Simulation summary

compound; symmetry; method; result
Mn5Pb; Cmmm; DFT-LDA; "near-Fermi-level density of states (DOS, window half-width ≈ 0.2 eV) 1.035 states/eV per atom; near-EF spin polarization -4.50 %; largest on-site spin moment 3.037 μB"
SrPt2In2; I4/mmm; BLYP; near-Fermi-level density of states (DOS, window half-width ≈ 0.2 eV) 0.509 states/eV per atom